When a (100)-oriented MgRb2CsBr5 surface [Immm] (t_film = 5.2 Å) is calculated with HSE06 hybrid DFT, the average nearest-neighbor distance ⟨dNN⟩ is 2.896 Å, the vertical distance between the film's topmost and bottommost nuclei is 4.334 Å and the shortest interatomic distance is 2.587 Å.
When a (010)-oriented Pb4BaSe5 surface [Immm] (t_film = 6.2 Å) is calculated with HSE06 hybrid DFT, the average nearest-neighbor distance ⟨dNN⟩ is 2.854 Å, the vertical distance between the film's topmost and bottommost nuclei is 3.564 Å and the shortest interatomic distance is 2.777 Å.
When a two-dimensional structure of PtTaSe5 [Cmcm] (1-layer) is calculated with r2SCAN+D3(BJ), the average nearest-neighbor distance ⟨dNN⟩ is 2.533 Å, the geometric thickness (center to center of the outermost atoms) is 3.963 Å, the a-axis lattice constant is 3.511 Å and the unit-cell edge length b is 14.30 Å.
We ran DFT (PBEsol) on the (11-20) surface of Cd3ZnS3Te [R3m] (8.3 Å film) and found that its average nearest-neighbor distance ⟨dNN⟩ is 2.410 Å, its vertical distance between the film's topmost and bottommost nuclei is 8.344 Å and its shortest interatomic distance is 2.250 Å.
When a (110)-oriented Cu3Ag2 surface [P4/nmm] (t_film = 8.1 Å) is calculated with r2SCAN meta-GGA, the average nearest-neighbor distance ⟨dNN⟩ is 2.549 Å, the vertical distance between the film's topmost and bottommost nuclei is 6.179 Å and the shortest interatomic distance is 2.384 Å.
We ran r2SCAN meta-GGA on a (110)-oriented RuCrNb2 surface [P4/mmm] (t_film = 4.4 Å) and found that its average nearest-neighbor distance ⟨dNN⟩ is 2.595 Å, its vertical distance between the film's topmost and bottommost nuclei is 2.335 Å and its shortest interatomic distance is 2.595 Å.
We ran DFT (PBEsol) on a film with its surfaces parallel to the (001) planes of Y5GeTe4 (~9 Å thick, outermost Y replaced by Lu) and found that its average nearest-neighbor distance ⟨dNN⟩ is 2.866 Å, its geometric thickness (center to center of the outermost atoms) is 6.361 Å and its nearest-neighbor distance between a substituted site and the rest of the film is 2.657 Å.
When a (110)-oriented Ba3O2 surface [I4_1md] (t_film = 5.5 Å) is calculated with r2SCAN meta-GGA, the average nearest-neighbor distance ⟨dNN⟩ is 2.374 Å, the vertical distance between the film's topmost and bottommost nuclei is 4.712 Å and the shortest interatomic distance is 2.314 Å.
We ran HSE06 hybrid DFT on a (010)-oriented ZnCu2SiSSe3 surface [Cm] (t_film = 15.4 Å) and found that its average nearest-neighbor distance ⟨dNN⟩ is 2.265 Å, its vertical distance between the film's topmost and bottommost nuclei is 15.72 Å and its shortest interatomic distance is 2.154 Å.
When a (100)-oriented AuPd surface [Pmma] (t_film = 11.7 Å) is calculated with r2SCAN meta-GGA, the average nearest-neighbor distance ⟨dNN⟩ is 2.801 Å, the vertical distance between the film's topmost and bottommost nuclei is 9.458 Å and the shortest interatomic distance is 2.797 Å.
We ran r2SCAN meta-GGA on a (101)-oriented Cu4Ta5Ge4 surface [I4/m] (t_film = 6.9 Å) and found that its average nearest-neighbor distance ⟨dNN⟩ is 2.476 Å, its vertical distance between the film's topmost and bottommost nuclei is 5.542 Å and its shortest interatomic distance is 2.296 Å.
We ran HSE06 hybrid DFT on a (001)-oriented Ti2NiO5 surface [Cmcm] (t_film = 9.8 Å) and found that its average nearest-neighbor distance ⟨dNN⟩ is 1.833 Å, its vertical distance between the film's topmost and bottommost nuclei is 8.858 Å and its shortest interatomic distance is 1.659 Å.
When a (11-20)-oriented Ge6SiC surface [R3m] (t_film = 9.5 Å) is calculated with r2SCAN meta-GGA, the average nearest-neighbor distance ⟨dNN⟩ is 2.232 Å, the vertical distance between the film's topmost and bottommost nuclei is 8.881 Å and the shortest interatomic distance is 1.781 Å.
We ran DFT (PBEsol) on a (010)-oriented HgMgS2 surface [Cm] (t_film = 9.4 Å) and found that its average nearest-neighbor distance ⟨dNN⟩ is 2.410 Å and its shortest interatomic distance is 2.326 Å.
When a (100)-oriented PtTa4 surface [I4/m] (t_film = 3.5 Å) is calculated with r2SCAN meta-GGA, the average nearest-neighbor distance ⟨dNN⟩ is 2.670 Å, the vertical distance between the film's topmost and bottommost nuclei is 2.376 Å and the shortest interatomic distance is 2.636 Å.
We ran HSE06 hybrid DFT on the (010) surface of HgZnTe2 [Pna21] (8.9 Å film) and found that its average nearest-neighbor distance ⟨dNN⟩ is 2.654 Å, its vertical distance between the film's topmost and bottommost nuclei is 7.263 Å and its shortest interatomic distance is 2.586 Å.